Simulation summary

amorphous mixed oxide of indium, gallium and zinc in the atomic proportions 1:2:1, In atom (neighbours O at 2.09, 2.14, 2.17, 2.18, 2.20 and 2.27 Å; nearest metal Zn at 3.03 Å; 4.89 Å from the defect) at an O vacancy (charge +1; the missing O was bonded to 1 In, 1 Ga and 1 Zn; nearest metals In at 1.9 Å, Zn at 2.0 Å, Ga at 2.7 Å, Zn at 3.4 Å and Ga at 3.5 Å) by DFT-r2SCAN (remark: not checked against measurements; a learned potential made the glass; it may ionize in a larger cell; this method's Ga and In couplings were 30 to 70% too small in two measured radicals; the isotropic part lacks core polarization; this form is never the stable one in HSE06) -> isotropic hyperfine interaction with the indium-115 nucleus 101 MHz, ¹¹⁵In HFCC (smallest-magnitude principal component) 99.0 MHz, middle eigenvalue of the In-115 hyperfine matrix (ordered by magnitude) 99.0 MHz, ¹¹⁵In HFCC (largest-magnitude principal component) 105 MHz